First-principles data

compound & symmetry & case & functional & remark & result \\
\hline
gas-phase reaction GeCl3Br → GeCl2Br + Cl & - & - & a collision-limit estimate on ωB97M-V//PBE0-D3(BJ) & not checked against measurements & log10 of an upper bound on the high-pressure rate constant in s⁻¹ at 200 °C -22.3; log10 of an upper bound on the high-pressure rate constant in s⁻¹ at 300 °C -15.3; log10 of an upper bound on the high-pressure rate constant in s⁻¹ at 400 °C -10.5 \\
gaseous W(CO)4(N2)⁻ & - & anion of: tetracarbonyl(dinitrogen)tungsten & ωB97M-V//ωB97X-D3(BJ) & - & multiplicity of the most stable spin state 2 \\
amorphous Ta2O5 with 4.7 OH per nm² & - & reaction O-H* + MoO2Cl2 → O-MoOCl2(OH)* at a full inhibitor layer of acetic acid (bound by AcOH + OH* → C2H3O2* + H2O; 3.9 per nm²), less one molecule per cell,, 1.27 nm² cell, gas at 10 Pa & transition-state theory on optB88-vdW//r²SCAN+rVV10 & not checked against measurements; from a constrained structure, not a true saddle; one patch of a glass that a learned potential made; other bonds change too; the product can fall back, so it assumes a further step that takes 1 s; the slab has a lower form; with estimated vibrations & log10 of the net rate per site in s⁻¹ at 250 °C, for this reaction in the absence of competing ones -5.5; log10 of the net rate per site in s⁻¹ at 400 °C, for this reaction in the absence of competing ones -5.8; log10 of the net rate per site in s⁻¹ at 550 °C, for this reaction in the absence of competing ones -7.2 \\
clean TiN(100) surface & - & reaction Ru(EtCp)2 → C14H17Ru* + H* (by C-H scission, on the surface's metal atoms; Ru(EtCp)2 = bis(ethylcyclopentadienyl)ruthenium) at a full inhibitor layer of butanethiol (bound by BuSH → C4H9S* + ½ H2; 5.6 per nm²), 1.78 nm² supercell & r²SCAN+rVV10 & not checked against measurements; from a constrained structure, not a true saddle; its electronic state is in doubt; the inhibitors move aside, over an unknown barrier; the reference layer relaxed to a lower form & energy barrier with respect to the adsorbed state 4.28 eV \\
gaseous PCl5 & - & name: phosphorus pentachloride & binary-encounter-Bethe (BEB) theory on Hartree-Fock orbitals with an ωB97M-V threshold & not checked against measurements & total electron ionization cross section at 12 eV 0.250 Å²; total electron ionization cross section at 15 eV 1.87 Å²; total electron ionization cross section at 20 eV 6.00 Å²; total electron ionization cross section at 30 eV 11.9 Å²; total electron ionization cross section at 50 eV 16.7 Å²; total electron ionization cross section at 70 eV 17.7 Å² \\
orthorhombic titanium disilicide & Fddd & lithium incorporated on the silicon sublattice (Li_Si) & RPBE on r²SCAN geometries & not checked against measurements & heat of solution of lithium (references: bulk Li and bulk Si) 1.41 eV \\
the gas-phase dissociation Al(O)Me⁺ → AlMe⁺ + O & - & - & ωB97M-V//ωB97X-D3(BJ) & not checked against measurements & dissociation energy (T = 0 K) 3.71 eV \\
free-standing (110) slab of monoclinic (P21/c) HfO2 with 8 cation layers & - & 38 Å² surface cell, 3 HF added to each of the top and bottom faces & r²SCAN+rVV10 & not checked against measurements & layer-averaged cation Bader charge (cation layer 1 from the surface, mean of top and bottom) 2.70 e; layer-averaged cation Bader charge (cation layer 2 from the surface, mean of top and bottom) 2.67 e; layer-averaged cation Bader charge (cation layer 3 from the surface, mean of top and bottom) 2.66 e; layer-averaged cation Bader charge (cation layer 4 from the surface, mean of top and bottom) 2.66 e \\
In-Ga-Zn oxide (amorphous, 1:2:1 metal atomic ratio) & - & Ga atom (bonded to 5 O; 3.54 Å from the defect) at interstitial H (charge -1; as a hydroxyl; nearest metals In at 2.5 Å, In at 2.6 Å, In at 2.6 Å, Ga at 2.9 Å and In at 3.0 Å) & LAK on r²SCAN geometries & such values missed their lab check; a learned potential made the glass; it may ionize in a larger cell; metals trap two of the electrons, and in HSE06 such forms are almost never as stable as charge +1; includes a lasting rearrangement of the glass & nuclear quadrupole coupling constant C_Q of ⁷¹Ga -27.9 MHz \\
the gas-phase dissociation SiH2(PMe3)⁺ → SiH2⁺ + PMe3 & - & - & ωB97M-V//ωB97X-D3(BJ) & not checked against measurements & dissociation energy (T = 0 K) 3.93 eV \\
beta-Si3N4 & P63/m & interstitial Mn & DD-RSH-CAM & a lower state may be missing; this method missed its lab check on levels & 300 K emission peak width (FWHM) for capture of a VBM hole by the +1 charge state 0.59 eV \\
gaseous OSiMe3 & - & name: trimethylsiloxyl radical & binary-encounter-Bethe (BEB) theory on Hartree-Fock orbitals with an ωB97M-V threshold & not checked against measurements & total electron ionization cross section at 12 eV 0.120 Å²; total electron ionization cross section at 15 eV 0.815 Å²; total electron ionization cross section at 20 eV 3.62 Å²; total electron ionization cross section at 30 eV 7.89 Å²; total electron ionization cross section at 50 eV 11.6 Å²; total electron ionization cross section at 70 eV 12.5 Å² \\
gaseous AsF & - & name: arsenic monofluoride & ωB97M-V without VV10//ωB97X-D3(BJ) & not checked against measurements & electronic contribution to the mean static polarizability 4.61 Å³ \\
gas-phase reaction CoCl → Co + Cl & - & - & PBE0-D3(BJ) & - & Co-L bond length in the reactant (L = leaving ligand, bound through Cl) 2.074 Å; total WMBO to the leaving ligand 0.76; inverse compliance constant of the breaking bond 228 N/m; net charge on the dissociating ligand in the undissociated reactant from Bader analysis -0.59 e; electronic dissociation energy to unrelaxed fragments 355 kJ mol⁻¹ \\
CH3C(CH2)CH3* → CH3C(CH2)CH2* + H* on the Si-terminated tetragonal MoSi2(112) surface & - & - & harmonic transition-state theory on optB88-vdW//rev-vdW-DF2 & the same calculation in rev-vdW-DF2 missed its lab check on barriers & log10 k_fwd (s⁻¹) at 200 °C 7.6; log10 k_fwd (s⁻¹) at 300 °C 8.7; log10 k_fwd (s⁻¹) at 400 °C 9.5; common logarithm of the rate constant of the back reaction in s⁻¹ per site, at 300 °C and unit coverages 6.2; log₁₀ of the surface reaction probability per collision from the gas phase at 300 °C -0.1 \\
surface dissociation step CH2C* + * → CHC* + H* on Al/Rh-terminated RhAl(110) & - & - & r²SCAN+rVV10//rev-vdW-DF2 & not checked against measurements & reaction energy with each species adsorbed separately -0.22 eV \\
trigonal Pd2Al3 & P-3m1 & 0.2 atomic percent excess palladium & RPBE + dilute-defect thermodynamics & the same calculation in r2SCAN missed its lab check on diffusion in compounds; a lower path may exist & apparent basal-plane diffusion activation energy at 300 °C, Al antisite–vacancy complex mechanism, formation plus migration 4.21 eV; apparent basal-plane diffusion activation energy at 300 °C, Pd antisite–vacancy complex mechanism, formation plus migration 3.47 eV; effective activation energy for divacancy-mediated diffusion in the basal plane at 300 °C (formation + migration) 3.61 eV \\
In-Ga-Zn oxide (amorphous, 10:1:1 metal atomic ratio) & - & O atom (bonded to 3 In; 2.68 Å from the defect) at an O vacancy holding two H (charge 0; as two H on metals; the missing O was bonded to 4 In; nearest metals In at 2.1 Å, In at 2.2 Å, In at 2.3 Å, In at 2.3 Å and In at 3.4 Å) & HSE06 on r²SCAN geometries & such values missed their lab check; a learned potential made the glass; the sign means little, as η is near 1 & nuclear quadrupole coupling constant C_Q of ¹⁷O -4.75 MHz \\
CH3NHCH/Ir(111) adsorption system & - & - & optB88-vdW//rev-vdW-DF2 & the same calculation in rev-vdW-DF2 missed its lab check & E_form (ref. CH4(g), NH3(g), H2(g)) 0.95 eV \\
Co-substituted Ru(0001) (one host atom replaced in the top layer) & - & - & RPBE on rescaled rev-vdW-DF2 geometries & the same calculation in rev-vdW-DF2 missed its lab check on pure metals & substitutional formation energy referenced to ferromagnetic solid Co and to solid Ru 0.14 eV \\
cubic copper & Fm-3m & suspended (111)-oriented film, 1.24 nm in thickness,, 6 layers of atoms, upper face decorated with ordered nitrogen adatoms (9 nm⁻²), J ∥ [1-21], T = 300 K & DFT (r2SCAN) & not checked against measurements; the adsorbed layer is unstable against desorbing as molecules & G_ball/W (ΔE_F = -0.2 eV) 13.8 G₀/nm; G_ball/W (ΔE_F = -0.1 eV) 14.3 G₀/nm; G_ball/W (ΔE_F = +0.1 eV) 12.7 G₀/nm; G_ball/W (ΔE_F = +0.2 eV) 11.5 G₀/nm \\
the gas-phase dissociative electron attachment e⁻ + Te(NHMe)2 → Te(NHMe) + NHMe⁻ & - & - & ωB97M-V//ωB97X-D3(BJ) & not checked against measurements & 0 K thermochemical threshold energy 1.62 eV \\
isolated H adatom on clean β-Mo2N(001) & - & - & rev-vdW-DF2 & - & d(ad–Mo), shortest, most stable site 2.11 Å; vertical distance above the outermost atom of the clean surface, at the minimum-energy site 0.01 Å; net atomic charge from Bader analysis at the most stable site -0.43 e; magnitude of the adatom's Hirshfeld magnetic moment (spin only) at the lowest-energy site 0.00 μ_B \\
free-standing (110) film of 8 cation layers cut from zinc blende (F-43m) ZnO & - & indexed with a = 4.5 Å, b = 4.5 Å, c = 4.5 Å, no adsorbates & r²SCAN+rVV10 & not checked against measurements & layer-averaged cation Bader charge (cation layer 1 from the surface, mean of top and bottom) 1.22 e; layer-averaged cation Bader charge (cation layer 2 from the surface, mean of top and bottom) 1.25 e; layer-averaged cation Bader charge (cation layer 3 from the surface, mean of top and bottom) 1.25 e; layer-averaged cation Bader charge (cation layer 4 from the surface, mean of top and bottom) 1.26 e \\